r²SCAN+rVV10 gives a slab model of the monoclinic HfO2 (101) surface (P21/c, free-standing, 3 cation layers) (without adsorbed species) (remark: not checked against measurements; the film left that phase as it relaxed, and what it became depends on the search) a half the slab's total excess 2D stress along the 5.18 Å lattice vector (tensile positive) of 2.06 N/m, a surface excess stress per side of the slab, at right angles to the 5.18 Å cell axis (negative if compressive) of 2.18 N/m and an absolute off-diagonal in-plane component of the excess stress tensor per face, with one axis along the 5.18 Å cell edge of 4.53 N/m.